hydroxylated (-111) face of monoclinic-phase HfO2 bearing 2.3 terminal and 2.3 bridging OH groups per square nanometer, surface Hf atom (bonded to 6 O, and to F of the adsorbate; 1.6 Å below the adsorbate-free surface's top heavy atom) beside reacted CF2 (split into CHF (with H from the slab, on O) and F (on Hf)), coverage 0.76 per nm² by HSE06 ΔSCF on r²SCAN+rVV10 geometries (remark: its lab check passed, but had no case like this; other products may be lower; less sure for a transition metal in a compound) => Hf 4f7/2 relative binding energy (substrate line set to zero) 0.23 eV
α-cristobalite SiO2(101) with 4.9 single silanols per nm², Hf atom (in Cl3GeH2HfO3; bonded to O and 3 Cl, and to O of the surface) of the adsorbed product of the step Ge-O-H* + HfCl4 → Ge-O-HfCl3* + HCl (earlier: GeCl4 binds at O-H and loses Cl as HCl, then H2O replaces the grafted group's Cl with OH, releasing HCl (three times)), coverage 0.61 per nm² by r²SCAN ΔSCF on r²SCAN+rVV10 geometries (remark: not checked against measurements; the product may have lower forms; less sure for a transition metal in a compound) => shift in Hf 4f7/2 core ionisation energy relative to hafnium attached to 4 Cl in HfCl4 gas -1.16 eV, initial-state part of BE(Hf 4f7/2) − BE(4f7/2 of Hf bonded to 4 Cl in HfCl4 gas) -0.54 eV, screening contribution to the Hf 4f7/2 binding energy shift with respect to Hf bound to 4 Cl atoms in gaseous HfCl4 -0.62 eV